| compound | system | functional | remark | step energy per unit length relative to that of the close-packed B step (triangular microfacet), as a ratio | step formation energy β per unit length extrapolated to infinite terrace width from 5.4–15.2 Å wide terraces [meV/Å] |
|---|---|---|---|---|---|
| CoSi2 | {100}-microfaceted close-packed step (A step) on the (111) surface, fluorite (C1) lattice, unreconstructed, monolayer-high step | r²SCAN+rVV10 on rescaled PBEsol geometries | this method missed its lab check | 1.27 | 221.6 |